compound  symmetry  case  functional  remark  result
HfScIn  P4/nmm  -  DFT (LDA)  -  DOS within ~0.2 eV of EF 0.927 states/eV per atom
CsMg2Cd2Bi3  P4mm  -  PET-OMat-S (machine-learned potential)  -  elastic constant C44 4.10 GPa; Hill-averaged Poisson ratio 0.329; longitudinal sound speed in the polycrystalline material 2.032 km/s; aggregate shear-wave velocity VS 1.025 km/s; Debye temperature from elastic constants 104.2 K
ordered ReS0.5Se0.5Te  R3m  -  DFT-PBEsol  -  DOS within ~0.2 eV of EF 0.925 states/eV per atom; spin polarization P close to the Fermi level 29.48 %; largest local spin magnetic moment μ_spin 0.637 μB
Ruddlesden–Popper Sr3Ti2O7  -  +2.25% shear strain between [100] and [001]  DFT-r2SCAN  -  average nearest-neighbor distance ⟨dNN⟩ 2.105 angstrom; shortest O–neighbor distance in the first coordination shell 1.939 angstrom; distance from oxygen to the furthest atom in its first coordination sphere 1.985 angstrom
ScAsTe  P4/nmm  -  BEEF-vdW  -  softest optical mode frequency at q = 0 (negative if unstable) 69.95 cm-1
ordered Mg0.75Hg0.25Te  Pm  on the lattice of Cd3HgTe4  DFT-r2SCAN  -  calculated VBM–CBM gap 1.41 eV
AlB3Sb3As  Cm  -  DFT-r2SCAN  doubtful: the gap is so narrow that the bands may be crossed or inverted  calculated VBM–CBM gap 0.08 eV
VMo3  Immm  -  DFT-HSE06  -  softest optical mode frequency at q = 0 (negative if unstable) 190.9 cm-1
MnFe2Co3  P2/m  -  DFT-PBEsol  -  calculated VBM–CBM gap 0.00 eV
TiIr  Pmma  -  PBEsol+DMFT  -  largest persistent d-electron local moment in the paramagnet 0.127 μB; largest instantaneous d-shell magnetic moment 1.566 μB; quasiparticle mass enhancement 1.112
CsCdCl3  P6_3/mmc  on the lattice of FrCdCl3  DFT-r2SCAN  -  softest optical mode frequency at q = 0 (negative if unstable) 20.91 cm-1; average electronic part of the relative permittivity 2.769; polarization-averaged long-wavelength refractive index 1.664; birefringence Δn (ne − no) 0.059
Ga7AlN4P4  P3m1  -  DFT-PBEsol  -  incompressibility 114 GPa
β-Ge3N4  P6_3/m  +1.2% shear strain between [1-100] and [11-20]  DFT-HSE06  -  calculated lowest direct bandgap 3.760 eV
ordered PbSnTe1.5Se0.5  Cm  -  PET-OMAD-S (machine-learned potential)  -  incompressibility 41 GPa
Ta2CoRu5  I4/mmm  at 1.5 GPa  WC  -  DOS within ~0.2 eV of EF 1.104 states/eV per atom
Z-phase TaCrN  P4/nmm  +1.5% biaxial strain in the (001) plane, other dimensions held  DFT-r2SCAN  -  softest optical mode frequency at q = 0 (negative if unstable) 107.0 cm-1